Crystal; Space group; System; Theory; d_NN(Ge–Te) at q = +2 [angstrom]; Displacement of Ge from the lattice site in charge state +2 [angstrom]; d_NN(Ge–Te) at q = +1 [angstrom]; Displacement of Ge from the lattice site in charge state +1 [angstrom]; d_NN(Ge–Te) at q = -1 [angstrom]; Displacement of Ge from the lattice site in charge state -1 [angstrom]
Mg3CdTe4; P-43m, #215; Ge_Cd defect, ordered alloy; DD-RSH-CAM; 2.62; 0.02; 2.75; 0.00; 2.88; 1.16